First-principles data

CrCu3 (Fm-3m)
functional: DFT-PBEsol
remark: not the ground state
frequency of the lowest Γ-point optical mode (negative values denote imaginary frequencies): 168.8 1/cm